Crystal & System & Method & Remark & Band position (harmonic approximation) [cm-1] \\
\hline
α-cristobalite SiO$_2$(101) slab bearing 4.9 single silanols (≡Si-OH) per square nanometer of surface & loss peak (mostly the bend of CH bonded to two C and Hf) in the infrared difference spectrum (after less before, reacting groups only, field normal to the surface, 20 cm-1 line width) of the step O-Hf(C5H5)(OH)2* + H2O → O-Hf(OH)3* + CpH (earlier: HfCp(NMe2)3 binds at O-H and loses NMe2 as HNMe2, then H2O replaces the grafted group's NMe2 with OH, releasing HNMe2 (twice)), supercell cross-section 1.6 nm² & r²SCAN+rVV10 & such values missed their lab check in r2SCAN+rVV10; the product may have lower forms & 1463 \\